Simulation summary

Within r2SCAN+rVV10, GaN (wurtzite), Lu content 16.7% of cation sites ((0001) epitaxial film, biaxial strain of -2%, alloy modelled by one Ga40Lu8N48 SQS, spatially uniform P reversal passing through hexagonal BN-like layers) (remark: not checked against measurements) is found to have a switching barrier of 554.5 meV per formula unit, an energy of the reversed state relative to the start, with the dopants left in place of 2.3 meV per formula unit and a spontaneous polarization (half the charge switched along c) of 132.3 μC/cm².
Within PBEsol, wurtzite AlN with Sc on 16.7% of the cation sites, with the dopants filling adjacent basal planes in turn (stress-free, Al40Sc8N48 cell, lowest unconstrained path found for polarization reversal in 48 formula units) (remark: not checked against measurements) is found to have a switching barrier of 75.4 meV per formula unit.
ZrO2 (Pca2₁) doped with Ti at 6.25% of the cation sublattice (0 GPa, one Zr30Ti2O64 quasirandom supercell, spatially uniform +P to −P switching, cross-plane oxygen motion through Pbcm) was studied in LDA (remark: not checked against measurements), where its switching barrier equals 117.1 meV per formula unit, its energy of the reversed state relative to the start, with the dopants left in place equals 0.1 meV per formula unit and its spontaneous polarization (half the charge switched along c) equals 66.6 μC/cm².
Within r2SCAN+rVV10, Hf0.5Zr0.5O2 (Pca2₁) doped with Ti at 6.25% of the cation sublattice ((001) film, 0% biaxial strain, Hf15Zr15Ti2O64 SQS cell, homogeneous polarization switching with polar and spacer layers interchanged) (remark: not checked against measurements) is found to have a switching barrier of 57.4 meV per formula unit, an energy of the reversed state relative to the start, with the dopants left in place of 0.0 meV per formula unit and a spontaneous polarization (half the charge switched along c) of 53.3 μC/cm².
AlN (wurtzite), La content 8.33% of cation sites ((0001) film, in-plane biaxial strain -3%, a single quasi-random Al44La4N48 configuration, best (lowest) unconstrained path found for reversing P in 48 f.u.) was studied in r2SCAN (remark: not checked against measurements), where its switching barrier equals 52.0 meV per formula unit.
Within r2SCAN+rVV10, wurtzite GaN with La on 16.7% of the cation sites ((0001) film at +3% biaxial strain, one quasi-random Ga40La8N48 cell, uniform polarization reversal through the layered hexagonal structure) (remark: not checked against measurements) is found to have a switching barrier of 361.6 meV per formula unit, an energy of the reversed state relative to the start, with the dopants left in place of 5.6 meV per formula unit and a spontaneous polarization (half the charge switched along c) of 108.8 μC/cm².
Within LDA, o-ZrO2 (Pca2₁, polar) (film orientation (111), biaxial strain -2%, switching mode uniform, path via Pbcm with O through the cation planes) (remark: not checked against measurements) is found to have a switching barrier of 115.5 meV per formula unit and a spontaneous polarization (half the charge switched along c) of 64.1 μC/cm².
wurtzite AlN with Hf on 18.8% of the cation sites and compensating vacancies on 6.25% of the cation sites (stress-free, one quasi-random Al36Hf9N48 cell, uniform polarization reversal through the layered hexagonal structure) was studied in PBEsol (remark: not checked against measurements), where its switching barrier equals 70.5 meV per formula unit, its energy of the reversed state relative to the start, with the dopants left in place equals 10.6 meV per formula unit and its spontaneous polarization (half the charge switched along c) equals 108.7 μC/cm².
Within r2SCAN, ZnO (wurtzite), Mg content 33.3% of cation sites ((0001) film, in-plane biaxial strain -1%, a single quasi-random Zn32Mg16O48 configuration, best (lowest) unconstrained path found for reversing P in 48 f.u.) (remark: not checked against measurements) is found to have a switching barrier of 59.3 meV per formula unit.
La,Sc-codoped polar orthorhombic (Pca2_1) HfO2 with La on 6.25% and Sc on 6.25% of the cation sites and compensating vacancies on 3.12% of the O sites (stress-free, one SQS (Hf28La2Sc2O62), homogeneous switching, polar layers become spacers and spacers become polar) was studied in LDA (remark: not checked against measurements), where its switching barrier equals 53.2 meV per formula unit, its energy of the reversed state relative to the start, with the dopants left in place equals 23.8 meV per formula unit and its spontaneous polarization (half the charge switched along c) equals 46.2 μC/cm².
Within PBEsol, Hf0.5Zr0.5O2 with tungsten on 6.25% of its cation sites and charge-compensating vacancies on 3.12% of its cation sites, in the polar orthorhombic Pca2_1 phase (0 GPa, one Zr15Hf14W2O64 quasirandom supercell, spatially uniform +P to −P switching, cross-plane oxygen motion through Pbcm) (remark: not checked against measurements) is found to have a switching barrier of 143.9 meV per formula unit, an energy of the reversed state relative to the start, with the dopants left in place of 2.8 meV per formula unit and a spontaneous polarization (half the charge switched along c) of 66.9 μC/cm².
Within LDA, hexagonal wurtzite AlN having Zn on 6.25% of its cation sites and compensating vacancies on 2.08% of its N sites (σ = 0, Al45Zn3N47 SQS (one configuration), homogeneous P reversal, wurtzite → h-BN-like → inverted wurtzite) (remark: not checked against measurements) is found to have a switching barrier of 165.9 meV per formula unit and an energy of the reversed state relative to the start, with the dopants left in place of 2.4 meV per formula unit.
ZrO2 (polar orthorhombic Pca2₁) doped with Sr on 3.12% of the cation sublattice and charge-balanced by vacancies on 1.56% of O sites ((001) film, in-plane biaxial strain -1%, a single quasi-random Zr31SrO63 configuration, best (lowest) unconstrained path found for reversing P in 32 f.u.) was studied in r2SCAN (remark: not checked against measurements), where its switching barrier equals 28.4 meV per formula unit.
Within r2SCAN, wurtzite AlN with In on 16.7% of the cation sites ((0001) film at -2% biaxial strain, one quasi-random Al40In8N48 cell, uniform polarization reversal through the layered hexagonal structure) (remark: not checked against measurements) is found to have a switching barrier of 656.2 meV per formula unit, an energy of the reversed state relative to the start, with the dopants left in place of 0.4 meV per formula unit and a spontaneous polarization (half the charge switched along c) of 139.4 μC/cm².
Within r2SCAN, ZrO2:(Al,F) in the polar Pca2₁ phase, 12.5% cation-site Al and 6.25% anion-site F (no applied stress, one quasirandom Zr28Al4O60F4 supercell, single-domain homogeneous reversal by way of the T phase (P4_2/nmc)) (remark: not checked against measurements; the polar phase is strongly distorted; a more distorted form of the stress-free polar phase is lower) is found to have a switching barrier of 33.7 meV per formula unit, an energy of the reversed state relative to the start, with the dopants left in place of 28.3 meV per formula unit and a spontaneous polarization (half the charge switched along c) of 24.0 μC/cm².
AlN (wurtzite), Lu content 16.7% of cation sites ((0001) film, in-plane biaxial strain +2%, a single quasi-random Al40Lu8N48 configuration, best (lowest) unconstrained path found for reversing P in 48 f.u.) was studied in r2SCAN+rVV10 (remark: not checked against measurements), where its switching barrier equals 67.0 meV per formula unit.
Within LDA, polar orthorhombic (Pca21) Hf0.5Zr0.5O2 with Bi on 12.5% of the cation sites and compensating vacancies on 3.12% of the O sites (stress-free, one quasi-random Hf14Zr14Bi4O62 cell, lowest unconstrained path found for polarization reversal in 32 formula units) (remark: not checked against measurements) is found to have a switching barrier of 20.7 meV per formula unit.
HfO2:Al (Pca2₁, Al on 6.25% of cation sites, 1.56% of O sites vacant for charge balance), dopants filling adjacent (010) cation planes in turn (stress-free Hf30Al2O63 supercell, uniform ferroelectric switching through the tetragonal phase) was studied in HSE06 on r2SCAN+rVV10 geometries (remark: not checked against measurements), where its switching barrier equals 29.3 meV per formula unit.
Within HSE06 on r2SCAN+rVV10 geometries, polar orthorhombic (Pca21) Hf0.5Zr0.5O2 with Ga on 6.25% of the cation sites and compensating vacancies on 1.56% of the O sites ((001) film at -2% biaxial strain, one quasi-random Hf15Zr15Ga2O63 cell, uniform polarization reversal through the tetragonal structure) (remark: not checked against measurements) is found to have a switching barrier of 51.7 meV per formula unit.
Within HSE06 on r2SCAN+rVV10 geometries, polar orthorhombic (Pca21) ZrO2 with Fe on 12.5% of the cation sites and compensating vacancies on 3.12% of the O sites (stress-free, one quasi-random Zr28Fe4O62 cell, uniform polarization reversal with oxygen crossing the cation planes, through Pbcm) (remark: not checked against measurements; includes an atom's hop to another site; an electronic state is unsure) is found to have a switching barrier of 151.4 meV per formula unit.
Within r2SCAN+rVV10, Zn and Ta co-doped wurtzite AlN (8.33% and 4.17% of cation sites, respectively) (stress-free, one Al42Zn4Ta2N48 SQS, most favourable unconstrained ferroelectric reversal path identified in a cell of 48 f.u.) (remark: not checked against measurements) is found to have a switching barrier of 86.8 meV per formula unit.
Within HSE06 on r2SCAN+rVV10 geometries, anion-doped polar o-Hf0.5Zr0.5O2 with 3.12% of the anion sites occupied by N and 1.56% of the O sites vacant as charge compensation (no applied stress, one quasirandom Hf16Zr16O61N2 supercell, single-domain homogeneous reversal by way of the T phase (P4_2/nmc)) (remark: not checked against measurements) is found to have a switching barrier of 49.3 meV per formula unit.
wurtzite GaN with Ca on 4.17% of the cation sites and Ta on 2.08% of the cation sites (stress-free, one quasi-random Ga45Ca2TaN48 cell, uniform polarization reversal through the layered hexagonal structure) was studied in LDA (remark: not checked against measurements), where its switching barrier equals 416.8 meV per formula unit, its energy of the reversed state relative to the start, with the dopants left in place equals 0.9 meV per formula unit and its spontaneous polarization (half the charge switched along c) equals 133.3 μC/cm².
Within LDA, polar orthorhombic (Pca21) ZrO2 with Gd on 3.12% of the cation sites and Nb on 3.12% of the cation sites (no applied stress, one quasirandom Zr30GdNbO64 supercell, single-domain homogeneous reversal by way of the T phase (P4_2/nmc)) (remark: not checked against measurements) is found to have a switching barrier of 34.7 meV per formula unit, an energy of the reversed state relative to the start, with the dopants left in place of -2.2 meV per formula unit and a spontaneous polarization (half the charge switched along c) of 56.2 μC/cm².
wurtzite Al0.67Sc0.33N with charge-compensating vacancies on 2.08% of cation sites and 2.08% of N sites (stress-free, one Al31Sc16N47 SQS, most favourable unconstrained ferroelectric reversal path identified in a cell of 48 f.u.) was studied in r2SCAN (remark: not checked against measurements), where its switching barrier equals 43.6 meV per formula unit.
ZrO2 (polar orthorhombic Pca2₁) doped with Mg on 3.12% of the cation sublattice and charge-balanced by vacancies on 1.56% of O sites ((111) epitaxial film, biaxial strain of -1%, alloy modelled by one Zr31MgO63 SQS, spatially uniform switching by oxygen transit through the metal planes, via Pbcm) was studied in HSE06 on r2SCAN+rVV10 geometries (remark: not checked against measurements), where its switching barrier equals 150.2 meV per formula unit.
polar orthorhombic (Pca21) HfO2 with Mg on 3.12% of the cation sites and compensating vacancies on 1.56% of the O sites ((001) film at +1% biaxial strain, one quasi-random Hf31MgO63 cell, lowest unconstrained path found for polarization reversal in 32 formula units) was studied in r2SCAN+rVV10 (remark: not checked against measurements; the path passes a structure below both polar states), where its switching barrier equals 34.4 meV per formula unit.
polar orthorhombic (Pca21) ZrO2 with Gd on 3.12% of the cation sites and F on 1.56% of the anion sites (stress-free, one quasi-random Zr31GdO63F cell, uniform polarization reversal with the polar and spacer layers swapping roles) was studied in r2SCAN (remark: not checked against measurements), where its switching barrier equals 45.7 meV per formula unit, its energy of the reversed state relative to the start, with the dopants left in place equals 15.1 meV per formula unit and its spontaneous polarization (half the charge switched along c) equals 50.0 μC/cm².
AlN (wurtzite), Lu content 41.7% of cation sites (stress-free, one Al28Lu20N48 SQS, most favourable unconstrained ferroelectric reversal path identified in a cell of 48 f.u.) was studied in r2SCAN (remark: not checked against measurements), where its switching barrier equals 49.1 meV per formula unit.
polar orthorhombic (Pca21) ZrO2 with Ba on 3.12% of the cation sites and compensating vacancies on 1.56% of the O sites ((001) film at -1% biaxial strain, one quasi-random Zr31BaO63 cell, uniform polarization reversal with the polar and spacer layers swapping roles) was studied in r2SCAN (remark: not checked against measurements), where its switching barrier equals 57.2 meV per formula unit, its energy of the reversed state relative to the start, with the dopants left in place equals 31.3 meV per formula unit and its spontaneous polarization (half the charge switched along c) equals 50.0 μC/cm².
Within r2SCAN+rVV10, Al0.75Sc0.25N (wurtzite), B content 8.33% of cation sites ((0001) epitaxial film, biaxial strain of +1%, alloy modelled by one Al32Sc12B4N48 SQS, spatially uniform P reversal passing through hexagonal BN-like layers) (remark: not checked against measurements) is found to have a switching barrier of 171.3 meV per formula unit and an energy of the reversed state relative to the start, with the dopants left in place of 11.4 meV per formula unit.
HfO2:(Al,F) in the polar Pca2₁ phase, 12.5% cation-site Al and 6.25% anion-site F (stress-free, one Hf28Al4O60F4 SQS, most favourable unconstrained ferroelectric reversal path identified in a cell of 32 f.u.) was studied in HSE06 on r2SCAN+rVV10 geometries (remark: not checked against measurements; a more distorted form of the stress-free polar phase is lower), where its switching barrier equals 30.2 meV per formula unit.